Calculated properties

compound & space group & system & method & defect formation energy [eV] \\
\hline
lithium bismuthate & R-3, rhombohedral & Li_i (q = 0) defect, 40-atom cell, from the pure elements & r²SCAN & -2.51 \\